Computed values

gas-phase dissociation Y(EtCp)⁻ → Y + EtCp⁻ by ωB97M-V//ωB97X-D3(BJ) (remark: not checked against measurements; an atom's spin-orbit lowering may be too small) → dissociation energy at 0 K 2.63 eV
breakup of the free negative ion Cu(PF3)⁻ into separated Cu and PF3⁻ fragments by ωB97M-V//ωB97X-D3(BJ) (remark: not checked against measurements) → dissociation energy at 0 K 1.91 eV
Cl atom loss from gas-phase CF2ClI⁻ to give CF2I⁻ by ωB97M-V//ωB97X-D3(BJ) (remark: not checked against measurements) → dissociation energy at 0 K 2.28 eV
the gas-phase dissociation ZnEtBr⁺ → ZnBr⁺ + C2H5 by ωB97M-V//ωB97X-D3(BJ) (remark: not checked against measurements) → dissociation energy at 0 K 2.16 eV
the gas-phase dissociation Mo(PhEt)⁺ → Mo + PhEt⁺, PhEt: ethylbenzene by ωB97M-V//ωB97X-D3(BJ) (remark: not checked against measurements) → dissociation energy at 0 K 4.04 eV
gas-phase dissociation RuCpEt(CO)2⁻ → RuCpEt(CO)⁻ (rearranged) + CO by ωB97M-V//ωB97X-D3(BJ) (remark: not checked against measurements) → dissociation energy at 0 K 0.77 eV
IrH(CO)⁻ + CO dissociation channel of gas-phase IrH(CO)2⁻ by ωB97M-V//ωB97X-D3(BJ) (remark: not checked against measurements; includes a large, rough spin-orbit shift) → dissociation energy at 0 K 1.49 eV
the gas-phase dissociation Ge(OH)(hfac)⁺ → Ge(hfac)⁺ + OH, hfac: hexafluoroacetylacetonato by ωB97M-V//ωB97X-D3(BJ) (remark: not checked against measurements) → dissociation energy at 0 K 1.73 eV
gas-phase dissociation InCl3(NMe3)⁺ (in loosely held pieces) → InCl2(NMe3) + Cl⁺ by ωB97M-V//ωB97X-D3(BJ) (remark: not checked against measurements) → dissociation energy at 0 K 8.16 eV
gas-phase dissociation AlCl3(NMe3)⁻ (in loosely held pieces) → AlCl2(NMe3)⁻ + Cl by ωB97M-V//ωB97X-D3(BJ) (remark: not checked against measurements) → dissociation energy at 0 K 4.33 eV
the gas-phase dissociation WO2Br2⁺ → WOBr2⁺ + O by ωB97M-V//ωB97X-D3(BJ) (remark: not checked against measurements) → dissociation energy at 0 K 4.14 eV
reaction CHI3⁺(g, rearranged) → CHI2(g) + I⁺(g) by ωB97M-V//ωB97X-D3(BJ) (remark: not checked against measurements) → dissociation energy at 0 K 3.09 eV